Computed values

1. monoclinic HfO2 (P21/c), Sc on Hf's site next to a vacancy of O: r²SCAN lowest total energy found for defects 3.57 Å apart minus that of the nearest pair in the +1 charge state 0.48 eV, lowest total energy found for defects 3.73 Å apart minus that of the nearest pair in the +1 charge state 0.56 eV, lowest total energy found for defects 3.92 Å apart minus that of the nearest pair in the +1 charge state 0.52 eV, lowest total energy found for defects 4.28 Å apart minus that of the nearest pair in the +1 charge state 0.52 eV, lowest total energy found for defects 4.52 Å apart minus that of the nearest pair in the +1 charge state 0.51 eV, lowest total energy found for defects 4.77 Å apart minus that of the nearest pair in the +1 charge state 0.52 eV
2. rhombohedral LaAlO3 (R-3c), Ca on La's site next to a vacancy of La: r²SCAN (remark: Ca_La–v_La(-4) may not be converged) lowest total energy found for defects 5.36 Å apart minus that of the nearest pair in the -4 charge state -0.13 eV, lowest total energy found for defects 5.37 Å apart minus that of the nearest pair in the -4 charge state -0.14 eV
3. 2H-AlN, B substitutional on Al next to a Be substitutional on Al (B_Al–Be_Al): r²SCAN lowest total energy found for defects 4.37 Å apart minus that of the nearest pair in the -1 charge state -0.02 eV
4. Ge-I, substitutional Al impurity next to a substitutional Si impurity (Al_Ge–Si_Ge): r²SCAN lowest total energy found for defects 4.01 Å apart minus that of the nearest pair in the -1 charge state -0.06 eV, lowest total energy found for defects 4.71 Å apart minus that of the nearest pair in the -1 charge state -0.05 eV, lowest total energy found for defects 5.68 Å apart minus that of the nearest pair in the -1 charge state -0.05 eV
5. cubic MgO (Fm-3m, #225), Al substitutional on Mg next to a Sc substitutional on Mg (Al_Mg–Sc_Mg): r²SCAN lowest total energy found for defects 4.21 Å apart minus that of the nearest pair in the +2 charge state -0.09 eV
6. B4 ZnO, Cl substitutional on O next to a Cl substitutional on O (Cl_O–Cl_O): r²SCAN lowest total energy found for defects 4.56 Å apart minus that of the nearest pair in the +2 charge state -0.18 eV
7. 2H-MoS2 (P63/mmc), Se on S's site next to Ta on Mo's site: r²SCAN lowest total energy found for defects 3.98 Å apart minus that of the nearest pair in the -1 charge state -0.06 eV, lowest total energy found for defects 4.61 Å apart minus that of the nearest pair in the -1 charge state -0.08 eV, lowest total energy found for defects 5.08 Å apart minus that of the nearest pair in the -1 charge state -0.05 eV
8. α-GaN, Cd substitutional on Ga next to a Sn substitutional on Ga (Cd_Ga–Sn_Ga): r²SCAN lowest total energy found for defects 4.5 Å apart minus that of the nearest pair in the 0 charge state 0.11 eV
9. monoclinic ZrO2 (P2_1/c, #14), Ca substitutional on Zr next to a Sr substitutional on Zr (Ca_Zr–Sr_Zr): r²SCAN lowest total energy found for defects 4.56 Å apart minus that of the nearest pair in the -4 charge state -0.20 eV
10. alpha-Al2O3, Ge substitutional on Al next to a Mg substitutional on Al (Ge_Al–Mg_Al): r²SCAN lowest total energy found for defects 3.85 Å apart minus that of the nearest pair in the 0 charge state 0.25 eV
11. bixbyite In2O3, Ti substitutional on In next to a vacancy on the O sublattice (Ti_In–V_O): r²SCAN lowest total energy found for defects 3.83 Å apart minus that of the nearest pair in the +3 charge state 0.31 eV, lowest total energy found for defects 4.03 Å apart minus that of the nearest pair in the +3 charge state 0.25 eV, lowest total energy found for defects 4.28 Å apart minus that of the nearest pair in the +3 charge state 0.19 eV, lowest total energy found for defects 4.3 Å apart minus that of the nearest pair in the +3 charge state 0.15 eV, lowest total energy found for defects 4.31 Å apart minus that of the nearest pair in the +3 charge state 0.27 eV, lowest total energy found for defects 4.34 Å apart minus that of the nearest pair in the +3 charge state 0.28 eV
12. diamond cubic Si (Fd-3m), C on Si's site next to In on Si's site: r²SCAN lowest total energy found for defects 3.85 Å apart minus that of the nearest pair in the -1 charge state 0.58 eV, lowest total energy found for defects 4.52 Å apart minus that of the nearest pair in the -1 charge state 0.75 eV, lowest total energy found for defects 5.45 Å apart minus that of the nearest pair in the -1 charge state 0.70 eV
13. zircon-type HfSiO4, La substitutional on Hf next to a P substitutional on Si (La_Hf–P_Si): r²SCAN lowest total energy found for defects 4.65 Å apart minus that of the nearest pair in the 0 charge state 0.29 eV
14. rutile GeO2 (P42/mnm), Al on Ge's site next to As on Ge's site: r²SCAN lowest total energy found for defects 4.41 Å apart minus that of the nearest pair in the 0 charge state 0.22 eV
15. β-Ga2O3, Li substitutional on Ga next to a Si substitutional on Ga (Li_Ga–Si_Ga): r²SCAN lowest total energy found for defects 4.47 Å apart minus that of the nearest pair in the -1 charge state 0.34 eV
16. 4H-SiC, F substitutional on C next to a vanadium substitutional on Si: r²SCAN (remark: F_C–V_Si(+4) may not be converged) lowest total energy found for defects 3.15 Å apart minus that of the nearest pair in the +4 charge state 0.83 eV, lowest total energy found for defects 3.61 Å apart minus that of the nearest pair in the +4 charge state 0.75 eV, lowest total energy found for defects 4.4 Å apart minus that of the nearest pair in the +4 charge state 0.61 eV
17. zinc-blende GaAs (F-43m, #216), As-on-Ga antisite next to a Mg substitutional on Ga (As_Ga–Mg_Ga): r²SCAN lowest total energy found for defects 5.67 Å apart minus that of the nearest pair in the +1 charge state 0.14 eV
18. BN (F-43m), C on B's site next to a vacancy of B: r²SCAN lowest total energy found for defects 3.61 Å apart minus that of the nearest pair in the -2 charge state 0.61 eV
19. β-Si3N4 (P6_3/m, #176), B substitutional on Si next to a B substitutional on Si (B_Si–B_Si): r²SCAN lowest total energy found for defects 3.89 Å apart minus that of the nearest pair in the -2 charge state -0.27 eV
20. InGaZnO4 (P2/m), Si on Ga's site next to Zn on Ga's site, an ordered alloy: r²SCAN lowest total energy found for defects 4.51 Å apart minus that of the nearest pair in the 0 charge state 0.13 eV, lowest total energy found for defects 4.61 Å apart minus that of the nearest pair in the 0 charge state 0.20 eV
21. bixbyite Y2O3, F substitutional on O next to a Zr substitutional on Y (F_O–Zr_Y): r²SCAN lowest total energy found for defects 4.97 Å apart minus that of the nearest pair in the +2 charge state -0.17 eV, lowest total energy found for defects 5.23 Å apart minus that of the nearest pair in the +2 charge state -0.14 eV
22. cubic C (Fd-3m, #227), substitutional P impurity next to a substitutional S impurity (P_C–S_C): r²SCAN (remark: P_C–S_C(+3) may not be converged) lowest total energy found for defects 2.52 Å apart minus that of the nearest pair in the +3 charge state -1.42 eV, lowest total energy found for defects 2.95 Å apart minus that of the nearest pair in the +3 charge state -1.74 eV, lowest total energy found for defects 3.56 Å apart minus that of the nearest pair in the +3 charge state -1.93 eV